DFT results

Within r2SCAN, tetragonal Ba₂PdAg₃Sn₄ in No. 115 is found to have a heat of formation of -0.48 eV/atom.
rhombohedral CsPd₂S₃ in No. 166 was studied in r2SCAN+rVV10, where its heat of formation equals -0.75 eV/atom.
monoclinic Rb₃Pb₂NpSe₆ in No. 12 was studied in r2SCAN+rVV10, where its heat of formation equals -1.21 eV/atom.
Within r2SCAN, tetragonal Sc₂MgIr₄Al in No. 123 is found to have a heat of formation of -0.94 eV/atom.
Within r2SCAN, NiAuIn in Imma is found to have a heat of formation of -0.16 eV/atom.
Within r2SCAN, trigonal Sc₃Mg₂Pd₄ in No. 164 is found to have a heat of formation of -0.71 eV/atom.
rhombohedral Fr₄BeBi₂ in No. 166 was studied in r2SCAN+rVV10, where its heat of formation equals -0.38 eV/atom.
Within r2SCAN, tetragonal Cs₂TlTiOF₅ in No. 107 is found to have a heat of formation of -3.07 eV/atom.
Within r2SCAN, Mg3Sn5 in Cmmm is found to have a heat of formation of 0.01 eV/atom.
orthorhombic DyIrSi in No. 62 was studied in r2SCAN, where its heat of formation equals -1.16 eV/atom.
cubic Sc₂GaS₄ in No. 227 was studied in r2SCAN, where its heat of formation equals -1.73 eV/atom.
Within r2SCAN, orthorhombic SrNi₃B in No. 74 is found to have a heat of formation of -0.21 eV/atom.
Within r2SCAN+U, Co2Fe3Sb(PO4)6 in P1 is found to have a heat of formation of -2.13 eV/atom.
NaIn2I3 in Immm was studied in r2SCAN+rVV10, where its heat of formation equals -0.79 eV/atom.
Within r2SCAN+U, orthorhombic PbCu₂(SeO₃)₂Br₂ in No. 63 is found to have a heat of formation of -0.93 eV/atom.
Within r2SCAN, monoclinic Cr₅As in No. 12 is found to have a heat of formation of 0.04 eV/atom.